First-principles data

[r2SCAN] In-site Hf near the a-HfO2/a-In2O3 interface, 3.0 Å into the amorphous In2O3 from interface 1, at a site bonded to 6 O (remark: one site in one model; shallow levels aren't counted; includes a wider rearrangement of the stack): thermodynamically stable charge state with E_F at the valence band maximum of amorphous In2O3 = 3 e, stable charge q with the Fermi energy at the amorphous In2O3 conduction-band edge = 1 e